Simulation summary

## triclinic IrI2Br2 [#2]
r2SCAN+rVV10 results
volume: 32.5 Å3/atom

## Zr3TaWN3 [P4/nmm]
DFT-r2SCAN results
ΔE$_f$: -1.44 eV per atom